{"compound": "Cu2O", "space_group": "Imma", "method": "r²SCAN", "Cu 3d partial density of states at the Fermi level per eV per Cu atom": 0.005, "O 2p partial density of states at the Fermi level per eV per O atom": 0.003}
{"compound": "Zn11LaGe", "space_group": "C2/m", "method": "r²SCAN", "La 5d partial density of states at the Fermi level per eV per La atom": 0.63, "La 4f partial density of states at the Fermi level per eV per La atom": 0.14, "Zn 3d partial density of states at the Fermi level per eV per Zn atom": 0.008, "Ge 4s partial density of states at the Fermi level per eV per Ge atom": 0.058, "Ge 4p partial density of states at the Fermi level per eV per Ge atom": 0.29}
{"compound": "UCr4C4", "space_group": "I4/m", "method": "r²SCAN", "U 6d partial density of states at the Fermi level per eV per U atom": 0.13, "U 5f partial density of states at the Fermi level per eV per U atom": 0.98, "Cr 3d partial density of states at the Fermi level per eV per Cr atom": 0.49, "C 2p partial density of states at the Fermi level per eV per C atom": 0.050}
{"compound": "Ga9Ir3Zr2", "space_group": "Cmcm", "method": "r²SCAN", "Zr 4d partial density of states at the Fermi level per eV per Zr atom": 0.56, "Ir 5d partial density of states at the Fermi level per eV per Ir atom": 0.11, "Ga 4s partial density of states at the Fermi level per eV per Ga atom": 0.007, "Ga 4p partial density of states at the Fermi level per eV per Ga atom": 0.045}
{"compound": "ordered ScSn0.5Ge0.5", "space_group": "P21/m", "method": "r²SCAN", "Sc 3d partial density of states at the Fermi level per eV per Sc atom": 0.71, "Sn 5s partial density of states at the Fermi level per eV per Sn atom": 0.005, "Sn 5p partial density of states at the Fermi level per eV per Sn atom": 0.24, "Ge 4s partial density of states at the Fermi level per eV per Ge atom": 0.005, "Ge 4p partial density of states at the Fermi level per eV per Ge atom": 0.15}
{"compound": "La2Ge2Si", "space_group": "C2/m", "method": "r²SCAN", "La 5d partial density of states at the Fermi level per eV per La atom": 0.50, "La 4f partial density of states at the Fermi level per eV per La atom": 0.10, "Ge 4s partial density of states at the Fermi level per eV per Ge atom": 0.051, "Ge 4p partial density of states at the Fermi level per eV per Ge atom": 0.25, "Si 3p partial density of states at the Fermi level per eV per Si atom": 0.23}
{"compound": "YPtSi", "space_group": "Pnma", "method": "r²SCAN", "Y 4d partial density of states at the Fermi level per eV per Y atom": 0.48, "Pt 5d partial density of states at the Fermi level per eV per Pt atom": 0.23, "Si 3p partial density of states at the Fermi level per eV per Si atom": 0.36}
{"compound": "YPt2Cu", "space_group": "P4/mmm", "method": "r²SCAN", "Y 4d partial density of states at the Fermi level per eV per Y atom": 0.11, "Pt 5d partial density of states at the Fermi level per eV per Pt atom": 0.058, "Cu 3d partial density of states at the Fermi level per eV per Cu atom": 0.068}
{"compound": "AlCr4B6", "space_group": "Cmmm", "method": "r²SCAN", "Cr 3d partial density of states at the Fermi level per eV per Cr atom": 0.62, "Al 3p partial density of states at the Fermi level per eV per Al atom": 0.045, "B 2p partial density of states at the Fermi level per eV per B atom": 0.063}
{"compound": "C36 Zn2Ta", "space_group": "P63/mmc", "method": "r²SCAN", "Ta 5d partial density of states at the Fermi level per eV per Ta atom": 0.66, "Zn 3d partial density of states at the Fermi level per eV per Zn atom": 0.013}
{"compound": "Ca2Ni", "space_group": "C2/m", "method": "r2SCAN+rVV10", "Ca 3d partial density of states at the Fermi level per eV per Ca atom": 0.39, "Ni 3d partial density of states at the Fermi level per eV per Ni atom": 0.31}
{"compound": "AlRhZr", "space_group": "Pnma", "method": "r²SCAN", "Zr 4d partial density of states at the Fermi level per eV per Zr atom": 0.79, "Rh 4d partial density of states at the Fermi level per eV per Rh atom": 0.27, "Al 3p partial density of states at the Fermi level per eV per Al atom": 0.30}
{"compound": "Ni2HfYP2", "space_group": "P63/mmc", "method": "r²SCAN", "Y 4d partial density of states at the Fermi level per eV per Y atom": 0.76, "Hf 5d partial density of states at the Fermi level per eV per Hf atom": 0.54, "Ni 3d partial density of states at the Fermi level per eV per Ni atom": 0.29, "P 3p partial density of states at the Fermi level per eV per P atom": 0.093}
{"compound": "Bi3CuY5", "space_group": "P-62m", "method": "r2SCAN+rVV10", "Y 4d partial density of states at the Fermi level per eV per Y atom": 1.06, "Cu 3d partial density of states at the Fermi level per eV per Cu atom": 0.082, "Bi 6s partial density of states at the Fermi level per eV per Bi atom": 0.013, "Bi 6p partial density of states at the Fermi level per eV per Bi atom": 0.090}
{"compound": "Sc3S4", "space_group": "Cmmm", "method": "r²SCAN", "Sc 3d partial density of states at the Fermi level per eV per Sc atom": 0.51, "S 3p partial density of states at the Fermi level per eV per S atom": 0.039}
{"compound": "MnCoTe", "space_group": "F-43m", "method": "r²SCAN", "Co 3d partial density of states at the Fermi level per eV per Co atom": 0.74, "Mn 3d partial density of states at the Fermi level per eV per Mn atom": 0.18, "Te 5s partial density of states at the Fermi level per eV per Te atom": 0.024, "Te 5p partial density of states at the Fermi level per eV per Te atom": 0.21}
{"compound": "LaNiOs", "space_group": "Imma", "method": "r²SCAN", "La 5d partial density of states at the Fermi level per eV per La atom": 0.37, "La 4f partial density of states at the Fermi level per eV per La atom": 0.061, "Ni 3d partial density of states at the Fermi level per eV per Ni atom": 0.67, "Os 5d partial density of states at the Fermi level per eV per Os atom": 0.64}
{"compound": "YScNi2Al4", "space_group": "Amm2", "method": "r²SCAN", "Y 4d partial density of states at the Fermi level per eV per Y atom": 0.63, "Sc 3d partial density of states at the Fermi level per eV per Sc atom": 0.71, "Ni 3d partial density of states at the Fermi level per eV per Ni atom": 0.26, "Al 3p partial density of states at the Fermi level per eV per Al atom": 0.26}
{"compound": "Li3Ac2InPb4", "space_group": "P-4m2", "method": "r²SCAN", "Ac 6d partial density of states at the Fermi level per eV per Ac atom": 0.17, "Ac 5f partial density of states at the Fermi level per eV per Ac atom": 0.040, "In 5s partial density of states at the Fermi level per eV per In atom": 0.009, "In 5p partial density of states at the Fermi level per eV per In atom": 0.023, "Pb 6s partial density of states at the Fermi level per eV per Pb atom": 0.014, "Pb 6p partial density of states at the Fermi level per eV per Pb atom": 0.18}
{"compound": "Zn3AuPtIrZr3", "space_group": "P-6", "method": "r²SCAN", "Zr 4d partial density of states at the Fermi level per eV per Zr atom": 0.74, "Ir 5d partial density of states at the Fermi level per eV per Ir atom": 0.21, "Pt 5d partial density of states at the Fermi level per eV per Pt atom": 0.16, "Au 5d partial density of states at the Fermi level per eV per Au atom": 0.059, "Zn 3d partial density of states at the Fermi level per eV per Zn atom": 0.007}
{"compound": "TaPd5Zn", "space_group": "P4/mmm", "method": "r²SCAN", "Ta 5d partial density of states at the Fermi level per eV per Ta atom": 0.38, "Pd 4d partial density of states at the Fermi level per eV per Pd atom": 0.071, "Zn 3d partial density of states at the Fermi level per eV per Zn atom": 0.005}
{"compound": "RuCo3", "space_group": "P63/mmc", "method": "r²SCAN", "Co 3d partial density of states at the Fermi level per eV per Co atom": 1.00, "Ru 4d partial density of states at the Fermi level per eV per Ru atom": 1.03}
{"compound": "Ga2ZnSc8", "space_group": "C2/m", "method": "r²SCAN", "Sc 3d partial density of states at the Fermi level per eV per Sc atom": 0.77, "Zn 3d partial density of states at the Fermi level per eV per Zn atom": 0.013, "Ga 4s partial density of states at the Fermi level per eV per Ga atom": 0.009, "Ga 4p partial density of states at the Fermi level per eV per Ga atom": 0.13}
{"compound": "Au4Ag", "space_group": "C2/m", "method": "r²SCAN", "Ag 4d partial density of states at the Fermi level per eV per Ag atom": 0.045, "Au 5d partial density of states at the Fermi level per eV per Au atom": 0.077}